Computed values

[RPBE at r2SCAN's lattice] baddeleyite (ZrO2), O_i-O_i complex, C1-symmetric defect at the 3-fold O site, q = +1: bond length O-O (the shortest at the defect) = 1.412 Å, bond length O-O (the 2nd shortest at the defect) = 1.487 Å
[HSE06 at r2SCAN's lattice] α-Al2O3, Hf_Al-O_i complex, charge state +2, C1 symmetry: bond length O-O (at the defect) = 1.336 Å